{"formula": "Pt2Pd2GeSi3", "sg": "Pm", "case": "Ga substituting for Ge, 1 in 4", "xc": "DFT (PBE)", "density of electronic states g(E) within roughly 0.4 eV on either side of the Fermi level [states/eV per atom]": 0.257}